tetragonal Li2RaSe4Si (I-42m) by r²SCAN+SOC -> formation energy -1.39 eV/atom
Cr3Mo2WB6 (C2) by HSE06 -> formation energy -0.23 eV/atom
B5N3As2 (Amm2) by HSE06 -> formation energy -0.29 eV/atom
tetragonal B4BiP2Sb (P-4m2) by MS0 -> formation energy 0.20 eV/atom